Computed values

DFT-PBEsol gives ScInZnSe3 [Cmcm] an isotropic aggregate V_S of 1.674 km s⁻¹ and a Θ_D (elastic) of 194.7 K.
DFT-PBEsol gives monoclinic SnPbSi4Ge6 [C2] an isotropic aggregate V_S of 2.958 km s⁻¹ and a Θ_D (elastic) of 339.2 K.
DFT-r2SCAN gives orthorhombic Ir3RuO8 [Immm] an isotropic aggregate V_S of 3.211 km s⁻¹ and a Θ_D (elastic) of 489.0 K.
SOGGA11 gives cubic Al4SbP3 [P-43m] an isotropic aggregate V_S of 3.393 km s⁻¹ and a Θ_D (elastic) of 400.7 K.
MACE-MPA-0 (machine-learned potential) gives trigonal Cu9Co2Sb [P-3m1] (remark: not the ground state) an isotropic aggregate V_S of 2.191 km s⁻¹ and a Θ_D (elastic) of 313.5 K.
PET-OMat-S (machine-learned potential) predicts that monoclinic Bi4MoWO12 [C2] has an isotropic aggregate V_S of 2.201 km s⁻¹ and a Θ_D (elastic) of 298.2 K.
PET-MAD-S 1.6 (machine-learned potential) predicts that monoclinic Y2Sc2GeBiTe2 [P2/m] has an isotropic aggregate V_S of 2.486 km s⁻¹ and a Θ_D (elastic) of 272.2 K.
PET-OMAD-S (machine-learned potential) predicts that monoclinic Ba5Se2S2Te [Cm] has an isotropic aggregate V_S of 2.068 km s⁻¹ and a Θ_D (elastic) of 208.9 K.
SevenNet-0 (machine-learned potential) gives trigonal Na4Se3S [P3m1] an isotropic aggregate V_S of 1.680 km s⁻¹ and a Θ_D (elastic) of 191.1 K.
PET-OMat-S (machine-learned potential) gives orthorhombic Co3PdZr2Si4 [C222] an isotropic aggregate V_S of 3.480 km s⁻¹ and a Θ_D (elastic) of 477.7 K.
PET-OMat-S (machine-learned potential) predicts that monoclinic Cs4CrSeS3 [Cm] has an isotropic aggregate V_S of 1.228 km s⁻¹ and a Θ_D (elastic) of 120.3 K.
PET-OMat-S (machine-learned potential) gives triclinic SnGe2SiSeS7 [P1] an isotropic aggregate V_S of 1.908 km s⁻¹ and a Θ_D (elastic) of 209.9 K.
DFT-PBEsol predicts that Ba3Be3As2PH3 [R3] has an isotropic aggregate V_S of 3.049 km s⁻¹ and a Θ_D (elastic) of 385.5 K.
PET-MAD-S 1.6 (machine-learned potential) gives Hf3MoS4Te2Se2 [Cm] an isotropic aggregate V_S of 1.825 km s⁻¹ and a Θ_D (elastic) of 208.3 K.
DFT-PBEsol predicts that La8P4Se2S [C2/m] has an isotropic aggregate V_S of 2.613 km s⁻¹ and a Θ_D (elastic) of 285.1 K.
DFT-r2SCAN gives triclinic Cr3W3Os2S8 [P1] an isotropic aggregate V_S of 2.904 km s⁻¹ and a Θ_D (elastic) of 390.4 K.